- monoclinic Hg<sub>3</sub>SeS<sub>2</sub> in C2: r²SCAN+rVV10 formation energy -0.24 eV atom⁻¹